DFT results

CH on Se's site in free-standing monolayer GaSe was studied in r²SCAN+rVV10+SOC (remark: such values missed their lab check), where its ε(+1/0) − E$_{v}$ equals -0.17 eV, its E$_{c}$ − ε(+1/0) equals 2.74 eV, its ε(+1/0) vs. vacuum equals -6.22 eV, its ε(0/-1) − E$_{v}$ equals 0.54 eV, its E$_{c}$ − ε(0/-1) equals 2.03 eV and its ε(0/-1) vs. vacuum equals -5.52 eV.
A pair of Ti atoms, each substituting for Rh, in Rh (space group #225) (108-site supercell, pair separation 2.89 Å, lattice-site separation 2.69 Å, 4 common host neighbors) was studied in r²SCAN (remark: this method missed its lab check on indium's pairs in Cu and Ag; the interaction reaches far, so further shells and periodic images may matter), where its binding energy of the complex (positive if association is favoured) equals -0.390 eV.